Relaxed structures from a DFT study of interstitial O near the interface of SiO2 on 4H-SiC(11-20)

They can include metastable forms and reference structures, such as a clean host or a free molecule. Learned potentials proposed many of the starting structures, and made any amorphous part.

A periodic cell (C160H8O115Si212, charge -1, net moment 1 μB), relaxed in HSE06:
495
Lattice="10.6618 10.0772 0 -10.6618 10.0772 0 0.455 0.5969 26.1351" pbc="T T T"
O -2.041 7.985 0.179
C -2.592 12.282 0.548
Si -4.221 7.62 0.592
C 6.419 9.522 0.638
C -4.217 9.551 0.554
Si -7.841 10.208 0.634
Si 2.782 10.225 0.63
C -7.807 12.122 0.597
C 2.826 12.15 0.603
C 8.112 12.164 0.566
Si 4.569 5.204 0.749
C -6.08 7.085 0.676
C 4.565 7.09 0.674
Si 6.352 7.631 0.697
Si 8.125 10.269 0.748
Si -2.533 10.384 0.653
Si 4.591 15.274 0.742
Si 1.052 2.568 0.787
C 0.957 4.426 0.804
C -9.57 9.499 0.767
C 1.062 9.486 0.785
Si 1.026 12.709 0.789
Si -4.345 12.848 0.802
Si 6.334 12.779 0.801
C 0.939 14.604 0.803
Si -0.731 15.428 0.82
C -0.598 17.292 0.769
C -4.325 4.556 0.856
Si -0.724 5.206 0.885
Si 1.222 7.645 0.874
C -4.33 14.711 0.85
Si 1.192 17.735 0.911
C -0.369 6.928 1.132
Si -1.642 7.77 2.109
Si -5.188 10.222 2.138
Si -1.647 12.822 2.147
Si 0.137 0.146 2.244
Si -1.644 2.678 2.185
C -3.403 7.073 2.22
C 7.282 7.111 2.249
C -6.967 9.607 2.203
C 3.668 9.613 2.203
C -1.648 9.685 2.193
Si 0.117 10.238 2.242
Si 5.443 10.22 2.179
Si -6.956 12.736 2.199
Si 3.701 12.74 2.2
C 0.126 2.019 2.281
C -1.658 4.532 2.331
C 3.69 4.543 2.259
Si 1.911 5.147 2.295
Si -3.41 5.198 2.328
Si -6.916 7.703 2.253
Si 3.735 7.71 2.27
C 9.022 9.642 2.258
C -5.196 12.116 2.275
C 0.116 12.13 2.271
C 5.46 12.099 2.285
C 3.691 14.623 2.258
C -1.629 14.707 2.298
Si 1.923 15.233 2.308
Si -3.407 15.309 2.337
Si -1.603 17.839 2.259
C 2.03 7.019 2.387
C 2 17.102 2.393
C -4.293 9.606 3.712
C 6.355 9.605 3.741
Si -7.847 10.235 3.75
Si -2.522 10.265 3.738
C -7.866 12.128 3.749
C -2.526 12.165 3.726
Si 1.014 2.672 3.802
C -4.314 4.555 3.837
C 1.013 4.554 3.828
Si -0.759 5.224 3.819
Si 4.581 5.194 3.793
C -6.042 7.09 3.789
C -0.771 7.12 3.807
C 4.631 7.093 3.792
Si -4.27 7.713 3.752
Si 1.013 7.699 3.811
Si 6.388 7.726 3.786
C -9.62 9.595 3.779
C 1.025 9.6 3.774
Si 2.793 10.235 3.754
Si 8.126 10.251 3.783
C 2.792 12.129 3.75
C 8.127 12.13 3.755
Si 6.351 12.747 3.803
Si -4.305 12.755 3.792
Si 1.011 12.751 3.801
C -4.308 14.646 3.833
C 1.022 14.633 3.834
Si -0.742 15.288 3.826
Si 4.584 15.269 3.795
C -0.733 17.187 3.805
Si 1.051 17.786 3.838
C 0.129 2.049 5.335
Si -1.644 2.686 5.304
C -1.643 4.57 5.348
C 3.689 4.567 5.326
Si -3.415 5.202 5.345
Si 1.912 5.2 5.339
C -3.407 7.097 5.315
C 1.923 7.093 5.348
C 7.266 7.098 5.327
Si -6.952 7.715 5.311
Si -1.634 7.726 5.316
Si 3.697 7.715 5.31
C -6.964 9.606 5.295
C -1.649 9.623 5.297
C 3.687 9.605 5.298
C 9.021 9.612 5.316
Si -10.522 10.237 5.314
Si -5.187 10.234 5.272
Si 0.131 10.235 5.309
Si 5.461 10.236 5.293
C -5.196 12.129 5.321
C 0.129 12.128 5.332
C 5.46 12.126 5.331
Si -6.974 12.754 5.294
Si -1.643 12.763 5.294
Si 3.684 12.753 5.298
C 3.69 14.642 5.33
C -1.638 14.651 5.345
Si -3.413 15.279 5.348
Si 1.92 15.273 5.349
Si -1.627 17.802 5.331
C 1.932 17.167 5.363
C -6.072 7.094 6.849
C 4.589 7.095 6.846
Si -4.297 7.721 6.839
Si 6.362 7.721 6.849
C -4.307 9.611 6.828
C 6.353 9.609 6.838
Si -7.857 10.239 6.834
Si -2.532 10.245 6.832
Si 2.796 10.238 6.836
Si 8.129 10.244 6.846
C -7.865 12.133 6.836
C -2.535 12.139 6.84
C 2.794 12.132 6.839
C 8.126 12.136 6.848
Si 1.02 2.682 6.864
C -4.307 4.569 6.877
C 1.024 4.57 6.876
Si -0.751 5.208 6.866
Si 4.58 5.201 6.855
C -0.747 7.103 6.868
Si 1.028 7.719 6.865
C -9.635 9.61 6.856
C 1.02 9.61 6.853
Si -4.311 12.757 6.855
Si 1.018 12.756 6.864
Si 6.35 12.758 6.861
C -4.307 14.647 6.874
C 1.026 14.645 6.88
Si -0.746 15.28 6.869
Si 4.583 15.277 6.859
C -0.738 17.176 6.866
Si 1.037 17.798 6.875
C 0.127 2.061 8.408
Si -1.648 2.687 8.387
C -1.639 4.574 8.399
C 3.691 4.57 8.392
Si -3.413 5.205 8.398
Si 1.917 5.204 8.402
C -3.408 7.1 8.382
C 1.923 7.099 8.4
C 7.255 7.099 8.385
Si -6.962 7.72 8.375
Si -1.634 7.726 8.388
Si 3.697 7.72 8.374
C -6.974 9.609 8.376
C -1.648 9.616 8.378
C 3.685 9.608 8.377
C 9.017 9.613 8.385
Si -5.199 10.241 8.369
Si 0.128 10.244 8.386
Si 5.46 10.241 8.376
C -5.203 12.136 8.394
C 0.126 12.138 8.407
C 5.458 12.135 8.398
Si -6.979 12.758 8.372
Si -1.649 12.762 8.382
Si 3.681 12.757 8.374
C 3.692 14.646 8.395
C -1.639 14.65 8.397
Si -3.413 15.281 8.398
Si 1.919 15.279 8.406
C 1.925 17.175 8.406
Si -1.633 17.802 8.39
Si 0.132 20.322 8.389
Si 1.014 2.687 9.947
C -4.301 4.573 9.936
C 1.03 4.574 9.943
Si -0.744 5.207 9.921
Si 4.586 5.201 9.922
C -6.067 7.094 9.9
C -0.737 7.102 9.924
C 4.595 7.095 9.899
Si -4.293 7.725 9.909
Si 1.034 7.727 9.927
Si 6.368 7.725 9.912
C -9.647 9.619 9.931
C -4.315 9.615 9.913
C 1.013 9.619 9.929
C 6.347 9.614 9.916
Si -7.869 10.24 9.911
Si -2.539 10.245 9.91
Si 2.79 10.239 9.912
Si 8.123 10.245 9.915
C -7.875 12.132 9.901
C -2.543 12.14 9.922
C 2.786 12.132 9.903
C 8.119 12.139 9.925
Si -4.318 12.761 9.933
Si 1.013 12.763 9.947
Si 6.344 12.762 9.936
C -4.301 14.65 9.935
C 1.03 14.651 9.945
Si -0.743 15.283 9.921
Si 4.587 15.278 9.925
C -0.735 17.178 9.922
Si 1.035 17.804 9.931
C -3.379 7.104 11.439
C 7.283 7.103 11.439
Si -6.955 7.712 11.422
Si 3.706 7.712 11.423
C -6.983 9.602 11.45
C -1.655 9.622 11.448
C 9.008 9.621 11.45
Si -5.22 10.251 11.445
Si 5.442 10.251 11.448
Si -6.995 12.756 11.428
Si 3.667 12.756 11.429
C 0.11 2.08 11.509
Si -1.66 2.691 11.458
C -1.627 4.578 11.454
C 3.697 4.561 11.457
Si -3.404 5.207 11.461
Si 1.931 5.209 11.472
C 1.932 7.103 11.457
Si -1.609 7.735 11.454
C 3.678 9.602 11.45
Si 0.12 10.257 11.466
C -5.219 12.143 11.476
C 5.443 12.142 11.478
C 0.109 12.156 11.508
Si -1.66 12.767 11.456
C 3.697 14.638 11.459
C -1.627 14.655 11.452
Si -3.404 15.283 11.46
Si 1.931 15.286 11.474
C 1.932 17.18 11.459
Si -1.609 17.812 11.453
Si 0.12 20.335 11.467
C -6.01 7.036 12.892
C 4.653 7.036 12.892
Si -4.278 7.741 12.944
Si 6.386 7.741 12.945
C -7.93 12.113 12.906
C 2.732 12.112 12.907
C -4.283 4.571 13.014
C 1.081 4.623 13.044
Si -0.711 5.233 12.962
Si 4.598 5.159 12.996
C -0.705 7.115 12.998
Si 1.076 7.745 13.003
C -4.358 9.631 12.978
C 0.999 9.621 13.001
C 6.305 9.631 12.98
Si -7.897 10.233 12.98
Si -2.579 10.228 12.976
Si 2.765 10.232 12.98
Si 8.083 10.229 12.978
C -2.58 12.125 12.988
C 8.082 12.125 12.99
Si -4.334 12.765 13.029
Si 6.329 12.765 13.03
C -4.283 14.648 13.013
C 1.081 14.699 13.045
Si 4.598 15.236 12.998
Si -0.71 15.309 12.961
C -0.705 17.192 12.995
Si 1.075 17.823 13.005
C 0.999 19.699 13.002
Si 1.015 2.725 13.057
Si 1.015 12.801 13.054
Si -1.686 2.735 14.433
Si -6.805 7.687 14.384
Si 3.863 7.686 14.387
Si -7.094 12.676 14.424
Si 3.567 12.675 14.426
Si -1.685 12.812 14.43
C -1.626 4.615 14.469
Si -3.377 5.305 14.487
C -3.401 7.165 14.492
C 2.08 7.211 14.523
C 7.263 7.165 14.492
Si -1.641 7.705 14.516
C -6.95 9.529 14.476
C 3.715 9.527 14.476
C -1.675 9.56 14.457
C 8.987 9.561 14.457
Si 0.034 10.22 14.499
Si 10.696 10.223 14.499
C -1.625 14.693 14.467
Si -3.377 15.382 14.487
C 2.076 17.289 14.526
Si -1.64 17.783 14.513
C 0.058 2.043 14.587
C 3.724 4.501 14.577
Si 1.993 5.331 14.586
Si -5.22 10.227 14.563
Si 5.444 10.226 14.565
C -5.307 12.124 14.557
C 0.059 12.119 14.582
C 5.355 12.123 14.557
C 3.724 14.577 14.581
Si 1.994 15.408 14.588
H -2.168 9.937 15.36
H 8.495 9.936 15.361
H -7.786 12.168 15.625
H 2.876 12.165 15.626
O -5.907 7.274 15.72
O 4.763 7.276 15.724
O -4.231 5.013 15.848
O 0.96 5.066 15.813
O -0.964 6.928 15.84
O -7.606 9.485 15.783
O -4.466 9.474 15.815
O 0.561 9.467 15.848
O 3.057 9.484 15.783
O 6.201 9.475 15.819
O -4.232 15.091 15.847
O 0.962 15.146 15.815
O -0.961 17.008 15.837
O 0.561 19.55 15.849
Si -0.645 5.322 15.899
Si 1.786 8.413 15.947
O -5.19 12.776 15.853
O 5.476 12.772 15.852
Si -0.644 15.402 15.896
O 0.331 2.441 15.975
Si -4.374 7.83 15.956
Si 6.298 7.831 15.961
O -2.203 12.427 15.954
O 8.454 12.427 15.956
O 0.336 12.524 15.965
Si -5.675 14.364 15.975
Si 4.99 14.359 15.978
Si 1.783 18.494 15.951
Si -0.978 2.821 16.93
Si -0.97 12.904 16.922
O -1.057 4.438 17.203
O -1.058 14.52 17.2
O 1.669 7.621 17.338
O 1.652 17.714 17.348
O 4.351 4.619 17.407
O -3.75 7.506 17.418
O 6.945 7.51 17.417
O 4.364 14.68 17.416
O -0.985 2.098 18.337
O -0.955 12.18 18.326
Si 1.707 7.833 18.936
Si 7.158 8.133 18.911
Si -3.529 8.158 18.896
O -2.098 8.932 18.919
Si 1.701 17.914 18.947
O 8.588 8.903 18.985
Si -6.135 14.389 18.974
Si 4.537 14.395 18.988
O 5.842 9.048 19.141
O -4.841 9.077 19.138
O -7.395 8.107 19.227
O 3.272 8.105 19.226
O 0.587 8.951 19.289
O -6.708 12.935 19.28
O 3.971 12.945 19.32
O 0.595 19.034 19.337
O -4.573 14.428 19.352
O 6.093 14.445 19.385
O 3.759 10.488 19.62
O -6.939 10.49 19.662
O 1.381 6.528 19.843
O 3.715 15.465 19.842
O 1.372 16.596 19.837
Si -1.358 2.16 19.905
O 3.716 5.371 19.855
Si -6.278 9.064 19.873
Si 4.4 9.057 19.86
Si -0.864 9.255 19.939
Si -1.343 12.236 19.889
Si -0.849 19.328 20.008
O -3.471 7.121 20.121
O 7.207 7.085 20.127
O -2.892 12.583 20.102
O 7.758 12.594 20.136
O 1.681 2.03 20.252
Si -7.389 11.877 20.26
Si 3.314 11.852 20.275
O 1.72 12.065 20.291
O -0.992 10.777 20.426
O 9.655 10.782 20.457
Si -3.801 13.798 20.63
O -0.506 3.251 20.727
O -0.482 13.308 20.725
Si 6.87 13.826 20.663
Si 2.454 5.749 20.785
Si 2.45 15.819 20.775
Si 0.974 3.026 21.312
O -2.927 4.925 21.332
O -0.99 8.445 21.313
Si 0.995 13.08 21.318
O -2.936 14.959 21.32
O 1.736 4.445 21.387
O -6.089 8.672 21.423
O 4.586 8.682 21.417
O 1.756 14.5 21.371
O -0.925 18.538 21.404
Si -3.494 6.412 21.575
Si -3.482 16.448 21.578
O -4.867 13.323 21.715
O 3.752 11.879 21.823
O -6.998 11.96 21.819
O 5.829 13.352 21.778
O 3.028 6.641 22.012
O 3.01 16.709 22.007
O -5.014 6.395 22.137
O 5.662 6.396 22.141
Si -6.266 7.389 22.391
Si 4.416 7.398 22.386
O -2.572 7.105 22.699
Si -1.716 8.47 22.748
Si -5.686 12.328 22.667
Si 5.024 12.317 22.698
O -2.537 17.101 22.707
O 0.983 2.351 22.788
O 1.009 12.423 22.802
Si -1.663 18.448 22.832
O -4.842 11.008 22.969
O 5.936 11.046 23.029
O -2.704 9.702 23.072
O 7.99 9.58 23.159
O -6.281 7.883 23.916
O 4.44 7.912 23.91
O -0.551 8.537 23.867
Si -3.519 10.84 23.893
O -2.797 12.294 23.85
Si 7.217 10.745 23.966
O 8.142 12.076 23.978
O -6.097 13.035 24.043
O -0.526 18.357 23.985
O -0.592 3.793 24.148
O 4.53 13.007 24.055
O -0.644 13.835 24.082
Si 0.878 3.134 24.197
Si 0.844 13.226 24.195
O 2.245 4.009 24.362
O 2.214 14.113 24.371
O -3.035 4.512 24.484
O -3.076 14.732 24.451
Si -1.985 3.275 24.815
Si -2.075 13.432 24.753
Si 3.656 3.669 25.154
Si 3.631 13.756 25.151
O -3.452 7.273 25.35
Si -0.62 9.325 25.268
O -1.42 10.747 25.278
Si -6.683 8.325 25.407
Si 3.989 8.358 25.387
O -4.191 10.5 25.35
O 6.495 10.465 25.415
Si -0.35 19.038 25.436
Si -2.911 5.755 25.541
O 7.474 7.448 25.502
O -6.786 9.963 25.496
O 3.868 9.994 25.491
O 0.805 2.398 25.639
O 4.316 5.1 25.572
O 0.887 9.84 25.622
O 9.154 10.087 25.566
O 4.319 15.171 25.567
Si -2.883 15.908 25.556
O 0.976 20.006 25.561
O 2.516 7.734 25.691
O 0.788 12.519 25.65
O -1.276 15.738 25.72
O 2.484 17.801 25.732
O -1.301 5.723 25.767
H 6.024 12.927 25.77
H -4.66 13.017 25.767
H 1.88 5.465 26.057
H 1.916 15.605 26.069

A periodic cell (C160H8O115Si212, charge -2), relaxed in HSE06:
495
Lattice="10.6618 10.0772 0 -10.6618 10.0772 0 0.455 0.5969 26.1351" pbc="T T T"
C -4.182 9.464 0.585
C 6.404 9.5 0.602
Si -7.862 10.213 0.643
Si 2.654 10.186 0.639
C -7.833 12.131 0.608
C 2.788 12.098 0.648
C -2.612 12.2 0.584
C 8.106 12.168 0.564
Si 4.579 5.185 0.74
C -6.115 7.045 0.666
C 4.547 7.064 0.668
Si -4.306 7.579 0.675
Si 6.343 7.594 0.661
Si -2.493 10.311 0.689
Si 8.107 10.265 0.731
Si 4.535 15.212 0.714
C -0.611 17.278 0.749
Si 1.031 2.602 0.791
C 0.943 4.478 0.816
C -4.344 4.565 0.84
C -9.585 9.492 0.768
C 0.953 9.51 0.752
Si 0.993 12.735 0.822
Si -4.346 12.794 0.805
Si 6.325 12.775 0.798
C 0.965 14.625 0.826
C -4.321 14.663 0.834
Si -0.715 15.399 0.795
Si -0.732 5.275 0.88
C -0.585 7.127 0.883
Si 1.132 7.726 0.909
Si 1.18 17.722 0.901
Si -1.641 12.784 2.147
Si 0.12 0.145 2.236
Si -1.649 2.689 2.172
C 7.269 7.093 2.232
C -6.969 9.595 2.2
C -1.667 9.645 2.244
C 3.646 9.595 2.206
C 9.007 9.635 2.245
Si -5.182 10.198 2.154
Si 0.126 10.218 2.219
Si 5.414 10.201 2.153
Si -6.964 12.729 2.203
Si 3.674 12.703 2.203
Si -1.616 17.825 2.239
C 0.117 2.026 2.281
C 3.689 4.537 2.259
C -1.653 4.561 2.33
Si -3.426 5.191 2.33
Si 1.915 5.162 2.298
C -3.408 7.071 2.251
Si -6.936 7.688 2.255
Si 3.711 7.705 2.261
Si -1.641 7.762 2.27
C -5.211 12.091 2.287
C 0.114 12.119 2.333
C 5.45 12.087 2.282
C 3.684 14.599 2.267
C -1.629 14.686 2.282
Si 1.923 15.229 2.314
Si -3.406 15.284 2.318
C 1.989 7.03 2.379
C 1.99 17.101 2.393
C -4.307 9.596 3.74
C 6.344 9.597 3.727
Si -7.853 10.227 3.749
C 8.124 12.132 3.747
C -2.535 12.152 3.743
Si 1.011 2.665 3.803
C -4.319 4.544 3.838
C 1.017 4.546 3.832
Si -0.756 5.192 3.832
Si 4.581 5.187 3.789
C -6.054 7.077 3.79
C -0.749 7.09 3.808
C 4.615 7.082 3.787
Si -4.289 7.71 3.775
Si 1.034 7.71 3.826
Si 6.376 7.716 3.768
C -9.63 9.593 3.774
C 1.009 9.594 3.804
Si 2.782 10.219 3.757
Si 8.114 10.246 3.768
Si -2.536 10.259 3.76
C -7.873 12.119 3.754
C 2.787 12.114 3.774
Si -4.311 12.741 3.794
Si 1.004 12.736 3.825
Si 6.34 12.732 3.796
C -4.312 14.634 3.825
C 1.019 14.626 3.843
Si -0.747 15.274 3.812
Si 4.575 15.251 3.791
C -0.743 17.178 3.793
Si 1.039 17.782 3.832
C 0.124 2.044 5.336
Si -1.651 2.674 5.302
C 3.688 4.559 5.326
Si -3.421 5.191 5.345
Si 1.914 5.192 5.342
C -3.409 7.087 5.323
C 7.257 7.091 5.317
Si -6.963 7.708 5.312
Si -1.638 7.72 5.324
Si 3.698 7.709 5.309
C -6.974 9.598 5.299
C -1.654 9.611 5.313
C 3.684 9.596 5.306
C 9.013 9.608 5.308
Si -10.53 10.231 5.309
Si -5.199 10.23 5.285
Si 0.128 10.231 5.321
Si 5.455 10.226 5.284
C -5.204 12.123 5.329
C 5.457 12.117 5.333
Si -6.979 12.747 5.296
Si 3.678 12.742 5.303
Si -1.648 12.755 5.298
C -1.643 14.645 5.341
C 3.686 14.634 5.334
Si -3.417 15.271 5.338
Si 1.914 15.266 5.349
Si -1.636 17.795 5.318
C -1.647 4.56 5.355
C 1.923 7.083 5.358
C 0.122 12.123 5.362
C 1.923 17.163 5.362
C -6.075 7.089 6.85
C 4.588 7.088 6.847
Si -4.302 7.716 6.845
Si 6.36 7.715 6.841
C -4.313 9.605 6.837
C 6.35 9.603 6.834
Si -7.865 10.234 6.835
Si -2.537 10.239 6.84
Si 2.794 10.232 6.839
Si 8.125 10.236 6.84
C -7.87 12.128 6.839
C -2.541 12.133 6.847
C 2.792 12.127 6.849
C 8.123 12.129 6.849
Si 1.016 2.676 6.864
C -4.31 4.562 6.878
C 1.023 4.563 6.879
Si -0.751 5.199 6.869
Si 4.58 5.195 6.853
C -0.746 7.094 6.865
Si 1.03 7.717 6.87
C -9.642 9.605 6.855
C 1.018 9.604 6.868
Si 6.346 12.75 6.858
Si -4.315 12.753 6.857
Si 1.015 12.752 6.876
C -4.308 14.642 6.872
C 1.023 14.642 6.886
Si -0.75 15.276 6.862
Si 4.579 15.27 6.858
C -0.745 17.172 6.859
Si 1.03 17.794 6.872
C 0.124 2.057 8.409
Si -1.651 2.681 8.385
C -1.641 4.569 8.4
C 3.691 4.565 8.393
Si -3.415 5.2 8.397
Si 1.917 5.199 8.402
C -3.41 7.095 8.384
C 1.923 7.094 8.403
C 7.254 7.095 8.382
Si -6.965 7.717 8.375
Si -1.636 7.722 8.387
Si 3.697 7.716 8.372
C -6.978 9.605 8.378
C -1.65 9.611 8.384
C 3.685 9.604 8.38
C 9.014 9.61 8.382
Si -5.203 10.238 8.373
Si 0.127 10.241 8.393
Si 5.459 10.236 8.372
C -5.207 12.132 8.398
C 0.123 12.135 8.419
C 5.457 12.131 8.399
Si -6.983 12.754 8.373
Si -1.651 12.759 8.382
Si 3.68 12.753 8.377
C -1.64 14.648 8.395
C 3.691 14.643 8.398
Si -3.414 15.278 8.393
Si 1.917 15.277 8.407
C 1.922 17.173 8.405
Si -1.635 17.798 8.384
Si 0.128 20.318 8.387
Si 1.012 2.685 9.946
C -4.301 4.571 9.936
C 1.03 4.572 9.943
Si -0.744 5.205 9.92
Si 4.586 5.199 9.92
C -6.068 7.093 9.902
C -0.736 7.099 9.921
C 4.596 7.092 9.898
Si -4.294 7.723 9.911
Si 1.034 7.725 9.927
Si 6.369 7.722 9.909
C -9.649 9.617 9.93
C -4.317 9.613 9.916
C 1.013 9.617 9.934
C 6.347 9.612 9.914
Si -7.871 10.238 9.911
Si -2.54 10.243 9.912
Si 2.79 10.238 9.912
Si 8.122 10.243 9.912
C -7.877 12.13 9.903
C -2.546 12.138 9.92
C 2.786 12.13 9.907
C 8.118 12.137 9.925
Si -4.32 12.76 9.933
Si 6.343 12.759 9.934
C -4.301 14.649 9.933
C 1.031 14.651 9.948
Si -0.743 15.282 9.917
Si 4.586 15.277 9.925
C -0.735 17.177 9.919
Si 1.035 17.803 9.93
Si 1.013 12.762 9.95
C -3.379 7.104 11.439
C 7.285 7.104 11.439
Si -6.954 7.712 11.426
Si 3.707 7.712 11.419
C -6.983 9.602 11.45
C -1.655 9.621 11.447
C 3.679 9.602 11.449
C 9.008 9.622 11.448
Si -5.22 10.251 11.447
Si 5.442 10.25 11.444
Si -6.995 12.756 11.427
Si -1.661 12.768 11.448
Si 3.668 12.756 11.431
C -1.625 14.656 11.448
C 0.11 2.079 11.509
Si -1.66 2.69 11.457
C -1.627 4.577 11.452
C 3.698 4.561 11.456
Si -3.403 5.207 11.459
Si 1.932 5.209 11.469
C 1.934 7.102 11.454
Si -1.609 7.734 11.451
Si 0.12 10.258 11.467
C -5.221 12.143 11.477
C 5.443 12.142 11.477
C 0.109 12.157 11.508
C 3.698 14.639 11.462
Si -3.402 15.284 11.457
Si 1.933 15.287 11.476
C 1.933 17.181 11.461
Si -1.608 17.813 11.451
Si 0.121 20.335 11.465
C -6.008 7.038 12.897
C 4.655 7.037 12.888
Si -4.275 7.743 12.946
Si 6.386 7.743 12.945
C -7.928 12.115 12.908
C 2.733 12.115 12.909
C -4.281 4.572 13.011
C 1.084 4.624 13.04
Si -0.708 5.234 12.958
Si 4.6 5.161 12.994
C -0.703 7.116 12.992
Si 1.077 7.746 12.998
C -4.356 9.634 12.979
C 1 9.622 12.999
C 6.305 9.632 12.975
Si -7.893 10.236 12.979
Si -2.578 10.23 12.974
Si 2.764 10.235 12.977
Si 8.083 10.23 12.975
C -2.584 12.127 12.971
C 8.083 12.127 12.989
Si -4.335 12.768 13.028
Si 6.329 12.767 13.027
C -4.282 14.651 13.01
C 1.085 14.704 13.048
Si 4.6 15.238 13.002
Si -0.706 15.315 12.955
C -0.703 17.197 12.994
Si 1.079 17.826 13.008
C 1.002 19.701 12.999
Si 1.017 2.727 13.053
Si 1.016 12.805 13.052
Si -1.684 2.739 14.431
Si -6.794 7.691 14.395
Si 3.86 7.689 14.378
Si -7.091 12.681 14.426
Si 3.568 12.68 14.428
Si -1.687 12.82 14.401
C -1.621 4.617 14.464
Si -3.369 5.309 14.48
C -3.395 7.168 14.49
C 2.08 7.213 14.513
C 7.261 7.172 14.498
Si -1.636 7.707 14.512
C -6.942 9.534 14.474
C 3.714 9.53 14.469
C -1.673 9.563 14.454
C 8.988 9.564 14.454
Si 0.035 10.222 14.496
Si 10.695 10.228 14.491
C -1.622 14.7 14.455
Si -3.373 15.388 14.482
C 2.083 17.297 14.534
Si -1.641 17.786 14.514
C 0.059 2.047 14.58
C 3.728 4.506 14.576
Si 1.997 5.334 14.582
Si -5.212 10.23 14.567
Si 5.441 10.231 14.556
C -5.305 12.129 14.56
C 0.054 12.122 14.567
C 5.355 12.126 14.551
C 3.728 14.581 14.588
Si 1.996 15.414 14.596
H -2.163 9.937 15.36
H 8.497 9.942 15.358
H -7.786 12.174 15.625
H 2.879 12.168 15.629
O -5.891 7.282 15.728
O 4.757 7.279 15.714
O -4.215 5.009 15.84
O 0.965 5.066 15.807
O -0.955 6.93 15.832
O -7.6 9.502 15.779
O -4.455 9.477 15.816
O 0.566 9.468 15.843
O 3.059 9.486 15.775
O 6.195 9.485 15.811
O 5.483 12.771 15.847
O -4.223 15.091 15.842
O 0.96 15.154 15.82
O -0.963 17.01 15.836
O 0.563 19.564 15.841
Si -0.64 5.324 15.895
Si 1.789 8.412 15.942
O -2.232 12.435 15.907
O 0.314 12.537 15.947
O -5.196 12.781 15.857
Si -0.646 15.403 15.894
O 0.337 2.443 15.966
Si -4.353 7.833 15.969
Si 6.284 7.843 15.967
O 8.461 12.429 15.954
Si -5.669 14.373 15.977
Si 5.006 14.359 15.981
Si 1.789 18.514 15.953
Si -0.968 2.822 16.927
Si -1.008 12.901 16.892
O -1.053 4.44 17.197
O -1.081 14.515 17.185
O 1.682 7.601 17.319
O 4.374 4.655 17.407
O -3.693 7.51 17.415
O 6.884 7.546 17.444
O 4.415 14.692 17.425
O 1.665 17.772 17.365
O -0.96 2.1 18.332
O -1.049 12.13 18.258
O -2.059 9.05 18.829
Si 1.725 7.842 18.918
Si -3.445 8.2 18.885
Si 7.095 8.184 18.935
O 8.546 8.914 18.991
Si -6.149 14.421 18.98
Si 4.608 14.423 19
Si 1.704 18.049 18.956
O -4.791 9.074 19.091
O 3.287 8.134 19.187
O -7.395 8.27 19.226
O 0.617 8.97 19.238
O 5.806 9.139 19.177
O 4.356 12.873 19.299
O -6.903 13.054 19.271
O 0.558 19.151 19.299
O -4.597 14.31 19.366
O 6.119 14.705 19.476
O -6.743 10.62 19.642
O 3.616 10.509 19.718
O 1.407 6.531 19.823
Si -1.297 12.282 19.847
O 3.594 15.367 19.79
Si -1.384 2.209 19.89
O 3.789 5.467 19.862
Si -6.202 9.144 19.857
Si 4.35 9.112 19.892
Si -0.828 9.331 19.879
O 1.398 16.767 19.875
Si -0.89 19.378 20
O 7.119 7.113 20.132
O 1.904 12.527 20.059
O 7.755 12.748 20.052
O -3.325 7.22 20.152
Si 3.4 11.991 20.244
O -2.849 12.56 20.153
O 1.654 1.908 20.291
Si -7.398 11.91 20.264
O -0.85 10.852 20.391
O 9.535 10.819 20.464
O -0.438 13.466 20.485
O -0.484 3.256 20.718
Si -3.791 13.752 20.658
Si 6.916 13.972 20.688
Si 2.477 5.748 20.767
Si 2.452 15.924 20.781
O -1.065 8.485 21.195
Si 1.011 13.297 21.195
Si 0.989 2.991 21.301
O 1.798 4.39 21.297
O -2.982 14.976 21.303
O -2.808 5.011 21.358
O 4.542 8.674 21.431
O -6.004 8.754 21.403
O -0.918 18.569 21.387
O 1.618 14.764 21.465
Si -3.298 6.524 21.625
Si -3.523 16.461 21.578
O -7.016 12.016 21.821
O 3.802 12.037 21.799
O -4.81 13.24 21.77
O 5.929 13.448 21.829
O 2.999 6.617 22.03
O 3.172 16.773 21.951
O 5.638 6.407 22.185
O -4.828 6.544 22.185
Si 4.375 7.397 22.407
Si -6.137 7.469 22.376
O 1.021 12.452 22.502
Si -1.563 8.588 22.736
Si -5.697 12.285 22.699
Si 5.084 12.386 22.694
O -2.539 17.112 22.676
O 0.992 2.359 22.794
O -2.333 7.135 22.768
Si -1.662 18.455 22.813
O -4.961 10.907 23.026
O 5.961 11.062 22.95
O -2.763 9.636 23.066
O 7.998 9.587 23.15
O -0.28 8.97 23.566
O -6.236 7.935 23.913
O 4.37 7.899 23.932
Si -3.617 10.697 23.915
Si 7.204 10.754 23.933
O -2.946 12.144 24
O 8.121 12.092 23.982
O -0.675 13.336 23.964
O -0.526 18.361 23.968
O -0.611 3.785 24.113
O -6.115 13.014 24.061
O 4.678 12.993 24.113
Si 0.863 3.147 24.196
Si 0.824 12.564 24.166
O 1.014 10.909 24.304
O 2.231 4.02 24.373
O 2.198 13.61 24.361
O -3.045 4.547 24.478
O -3.006 14.617 24.45
Si -2.002 3.297 24.805
Si -2.049 13.259 24.761
Si 0.097 9.753 25.025
Si 3.642 3.664 25.159
Si 3.597 13.597 25.152
Si -6.69 8.345 25.394
Si 3.928 8.351 25.411
O -4.22 10.3 25.386
O 6.484 10.45 25.378
O -1.305 10.518 25.45
Si -0.357 19.035 25.423
O -3.242 7.364 25.484
O 7.489 7.368 25.497
O -6.809 9.979 25.501
O 3.856 9.976 25.538
Si -2.839 15.818 25.532
O 0.782 2.428 25.648
O 4.309 5.09 25.57
Si -2.879 5.771 25.553
O 9.154 10.088 25.555
O 4.222 15.082 25.579
O 0.968 20.01 25.559
O 2.434 7.774 25.725
O -0.34 8.215 25.705
O -1.223 15.665 25.677
O 2.482 17.812 25.716
O -1.28 5.62 25.773
H 6.034 12.914 25.767
H -4.686 12.952 25.79
O 0.526 12.69 25.854
H 1.88 5.509 26.072
H 1.942 15.568 26.065
